First-principles data

beta-Ga2O3 (C2/m), Ti on Ga's site next to a vacancy of Ga, charge 0, spin 1, on the Ga site with 4 O at a mean 1.84 Å and the Ga site with 4 O at a mean 1.84 Å, about C2h symmetry, nucleus: Ga with 6 O at 1.92 to 2.08 Å, 1.98 Å from the atom with the most spin, mean of 4 alike by HSE06 (remark: the isotropic part lacks core polarization) → isotropic ⁶⁹Ga hyperfine coupling a -42.7 MHz, axial ⁶⁹Ga hyperfine coupling b (A∥ = a + 2b) -0.24 MHz
wurtzite GaN (P63mc), vacancy of Ga next to interstitial F, charge -1, spin 1/2, about C1 symmetry, nucleus: Ga with 4 N at 1.91 to 1.96 Å, 1.91 Å from the atom with the most spin by DD-PBE0 on HSE06 geometries (remark: the isotropic part lacks core polarization) → isotropic ⁶⁹Ga hyperfine coupling a -96.8 MHz, axial ⁶⁹Ga hyperfine coupling b (A∥ = a + 2b) 0.98 MHz